Calculated properties

| Crystal | Space group | Case | Theory | Remark | Result |
|---|---|---|---|---|---|
| monoclinic HfO₂ | P2₁/c, no. 14 | lutetium-on-hafnium substitution next to a scandium-on-hafnium substitution, in its lowest form at each charge | HSE06 | not checked against measurements | hydrostatic strain-induced shift in formation energy for charge state q = 0 at ΔV/V = -1.5% 152 meV; hydrostatic strain-induced shift in formation energy for charge state q = 0 at ΔV/V = +1.5% -140 meV; strain-induced shift in formation energy under -2% in-plane biaxial strain on (001), charge state q = 0 240 meV; strain-induced shift in formation energy under +2% in-plane biaxial strain on (001), charge state q = 0 -297 meV; change in defect formation energy at -1% strain under uniaxial stress along [100], charge state 0 76 meV; change in defect formation energy at +1% strain under uniaxial stress along [100], charge state 0 -77 meV |
| β-Ga₂O₃ | - | calcium-on-gallium substitution next to a magnesium-on-gallium substitution, in its lowest form at each charge | HSE06 | the pair may not be bound; the supercell may bias an open shell's anisotropy; not checked against measurements | formation enthalpy change ΔHf of the defect (q = -1, EF = E_VBM) at -1.5% hydrostatic volumetric strain 290 meV; formation enthalpy change ΔHf of the defect (q = -1, EF = E_VBM) at +1.5% hydrostatic volumetric strain -292 meV; strain-induced shift in formation energy under -2% in-plane biaxial strain on (001), q = -1, EF = E_VBM 568 meV; ΔE^f (q = -1, EF = Ev, σ ∥ [100], ε = -1%) 68 meV; ΔE^f (q = -1, EF = Ev, σ ∥ [100], ε = +1%) -71 meV |
| alpha-Al2O3 | R-3c | Mg on Al's site next to Mg on Al's site, in its lowest form at each charge | HSE06 | the supercell may bias an open shell's anisotropy; not checked against measurements | formation enthalpy change ΔHf of the defect (q = -1, EF = E_VBM) at -1.5% hydrostatic volumetric strain 240 meV; formation enthalpy change ΔHf of the defect (q = -1, EF = E_VBM) at +1.5% hydrostatic volumetric strain -242 meV; strain-induced shift in formation energy under -2% in-plane biaxial strain on (001), q = -1, EF = E_VBM 417 meV; strain-induced shift in formation energy under +2% in-plane biaxial strain on (001), q = -1, EF = E_VBM -692 meV; E_form(ε = -1%) − E_form(ε = 0), uniaxial σ ∥ [100], q = -1, EF = EV, lowest-energy orientation 58 meV; E_form(ε = +1%) − E_form(ε = 0), uniaxial σ ∥ [100], q = -1, EF = EV, lowest-energy orientation -136 meV |
| HfSiO₄ | I4₁/amd, no. 141 | aluminum-on-silicon substitution next to a phosphorus-on-silicon substitution, in its lowest form at each charge | HSE06 | the supercell may bias an open shell's anisotropy; not checked against measurements | formation enthalpy change ΔHf of the defect (q = +1, EF = E_VBM) at -1.5% hydrostatic volumetric strain 77 meV; formation enthalpy change ΔHf of the defect (q = +1, EF = E_VBM) at +1.5% hydrostatic volumetric strain -76 meV; strain-induced shift in formation energy under -2% in-plane biaxial strain on (001), q = +1, EF = E_VBM 99 meV; strain-induced shift in formation energy under +2% in-plane biaxial strain on (001), q = +1, EF = E_VBM -94 meV; E_form(ε = -1%) − E_form(ε = 0), uniaxial σ ∥ [100], q = +1, EF = EV, lowest-energy orientation -10 meV; E_form(ε = +1%) − E_form(ε = 0), uniaxial σ ∥ [100], q = +1, EF = EV, lowest-energy orientation -58 meV |